DFT results

| Crystal | Space group | Case | Method | Mean phonon thermal conductivity κph at room temperature calculated using r2SCAN with a Hubbard U correction [W/m·K] | r2SCAN+U BTE phonon thermal conductivity κph in the direction of poorest heat conduction at room temperature [W/m·K] | r2SCAN+U Boltzmann-transport phonon thermal conductivity anisotropy factor (highest/lowest direction) at room temperature | Mean fractional linewidth ⟨Γ/ω⟩ at room temperature from the r2SCAN+U phonon Boltzmann equation [%] | Coherence fraction κC/κL at room temperature (r2SCAN+U, BTE) [%] |
|---|---|---|---|---|---|---|---|---|
| CaNi3O7 | No. 148 | temperature: 300 | Boltzmann equation in r2SCAN+U | 18.2 | 6.01 | 4.03 | 0.49 | 2.02 |